Simulation summary

PBE predicts that C substituting for N in WRuN (space group P4/nmm) (25% C) has a density of electronic states g(E) within roughly 0.4 eV on either side of the Fermi level of 0.657 states/eV per atom.

PBEsol predicts that a neutral titanium monovacancy in C49 TiSi$_2$ (30-atom cell) has a density of electronic states g(E) within roughly 0.4 eV on either side of the Fermi level of 0.287 states/eV per atom.

PBEsol gives In substituting for Sn in TiSnSe (space group P3m1) (11.1% In) a density of electronic states g(E) within roughly 0.4 eV on either side of the Fermi level of 0.622 states/eV per atom.

rVV10 predicts that a bismuth-for-germanium substitution in Si$_4$GeSn$_3$ (space group Cm) (1 in 4) has a density of electronic states g(E) within roughly 0.4 eV on either side of the Fermi level of 0.142 states/eV per atom.

PBE predicts that RuPtO$_4$ (space group Cmmm) has a density of electronic states g(E) within roughly 0.4 eV on either side of the Fermi level of 0.540 states/eV per atom.

PBEsol gives a tungsten-for-rhenium substitution in Ti$_2$ReB$_2$ (space group P4/mbm) (1 in 6) a density of electronic states g(E) within roughly 0.4 eV on either side of the Fermi level of 0.309 states/eV per atom.

PBE predicts that CoNiAl$_2$ (space group P4/mmm) has a density of electronic states g(E) within roughly 0.4 eV on either side of the Fermi level of 0.551 states/eV per atom.

PBE gives neutral boron in an interstitial position in In (space group R$\bar{3}$m) (27-atom cell) a density of electronic states g(E) within roughly 0.4 eV on either side of the Fermi level of 0.456 states/eV per atom.

r2SCAN+rVV10 gives a tantalum-for-niobium substitution in NbVN$_2$ (space group P$\bar{6}$m2) (11.1% Ta) a density of electronic states g(E) within roughly 0.4 eV on either side of the Fermi level of 0.178 states/eV per atom.

r2SCAN+rVV10 gives WZrSb2Cl2 (space group P-6m2) a density of electronic states g(E) within roughly 0.4 eV on either side of the Fermi level of 0.425 states/eV per atom.

LDA predicts that neutral oxygen in an interstitial position in CuS$_2$ (space group Pa$\bar{3}$) (24-atom cell) has a density of electronic states g(E) within roughly 0.4 eV on either side of the Fermi level of 0.445 states/eV per atom.

rev-vdW-DF2 predicts that Hf$_3$Co$_2$Si$_3$ (space group Cmcm) has a density of electronic states g(E) within roughly 0.4 eV on either side of the Fermi level of 0.721 states/eV per atom.

PBEsol predicts that a niobium-for-titanium substitution in Ti$_2$ZrN$_3$ (space group I4/mmm) (1 in 10) has a density of electronic states g(E) within roughly 0.4 eV on either side of the Fermi level of 0.398 states/eV per atom.

PBEsol gives Ga substituting for Al in W3AlC2 (space group P63/mmc) (16.7% Ga) a density of electronic states g(E) within roughly 0.4 eV on either side of the Fermi level of 0.603 states/eV per atom.

PBE gives HfZrTi$_2$N$_4$ (space group P2/m) a density of electronic states g(E) within roughly 0.4 eV on either side of the Fermi level of 0.403 states/eV per atom.

r2SCAN gives neutral antisite tantalum on the hafnium sublattice in HfTa$_2$Si$_6$ (space group C222) (36-atom cell) a density of electronic states g(E) within roughly 0.4 eV on either side of the Fermi level of 0.247 states/eV per atom.

revTPSS predicts that a titanium-for-calcium substitution in CaNiH$_3$ (space group R$\bar{3}$m) (1 in 7) has a density of electronic states g(E) within roughly 0.4 eV on either side of the Fermi level of 0.201 states/eV per atom, a spin polarization near the Fermi level of 10.20 %, a net spin magnetization integrated over the cell of 1.648 μB and a max. atomic spin moment m$_s$ of 1.182 μB.

PBE predicts that a phosphorus-for-selenium substitution (next to 4 Ga and 2 In) in InGaSe$_2$ (space group P4/mmm) (1 in 16) has a density of electronic states g(E) within roughly 0.4 eV on either side of the Fermi level of 0.389 states/eV per atom.

PBEsol predicts that HfZrTi$_6$Si$_8$ (space group Cmmm) has a density of electronic states g(E) within roughly 0.4 eV on either side of the Fermi level of 0.566 states/eV per atom.

PBE predicts that a bismuth-for-platinum substitution in a sheet of PtSe$_2$ (8.33% Bi) has a density of electronic states g(E) within roughly 0.4 eV on either side of the Fermi level of 0.094 states/eV per atom.

vdW-DF-C09 gives Fe2SnGe (space group P-6m2) a density of electronic states g(E) within roughly 0.4 eV on either side of the Fermi level of 0.839 states/eV per atom, a spin polarization near the Fermi level of -39.70 % and a max. atomic spin moment m$_s$ of 1.561 μB.

GFN1-xTB (tight binding) gives TaW$_2$ZrSeS$_7$ (space group Pm) (remark: doubtful: it relaxed to a cell whose proportions differ from the given one's by over 8%) a density of electronic states g(E) within roughly 0.4 eV on either side of the Fermi level of 0.546 states/eV per atom and a mixing energy relative to TaW$_2$ZrS$_8$ and TaW$_2$ZrSe$_8$ in the Pmm2 structure of 10.05 meV/atom.

r2SCAN predicts that HfTi$_3$N$_4$ (space group R$\bar{3}$m) has a density of electronic states g(E) within roughly 0.4 eV on either side of the Fermi level of 0.372 states/eV per atom.

PBE gives a gold-for-silver substitution (site 3 of 5) in Ag$_5$CuSn$_2$ (space group Pm) (20% Au) a density of electronic states g(E) within roughly 0.4 eV on either side of the Fermi level of 0.259 states/eV per atom.